Computed values

Compound  System  Method  Remark  Ti 2p3/2 chemical shift referenced to the substrate's own Ti 2p3/2 line [eV]
bare TiN(100)  Ti atom (in Cl3Ti; bonded to 3 Cl, and to N and Ti of the surface) of the adsorbed product of the step TiCl4 → TiCl3* + Cl*, coverage 0.86 per nm²  PBEsol ΔSCF on r2SCAN+rVV10 geometries  its lab check passed, but had no case like this; not fully relaxed in its magnetic state; the product may have lower forms; less sure for a transition metal in a compound  -0.51
bare, unpassivated (101) surface of the anatase polymorph of TiO2  surface Ti atom (bonded to 5 O, and to F of the adsorbate; 0.4 Å below the adsorbate-free surface's top heavy atom; one of 2 alike) beside reacted XeF2 (split into Xe (with no bond to the surface) and 2 × F (on Ti)), coverage 0.86 per nm²  PBEsol ΔSCF on r2SCAN+rVV10 geometries  its lab check passed, but had no case like this; other products may be lower; less sure, as electrons probably drifted into a level that the hole pulls down; less sure for a transition metal in a compound  0.14